Ba2CrNpO6 [Fm-3m] by r2SCAN+U => formation enthalpy -3.16 eV per atom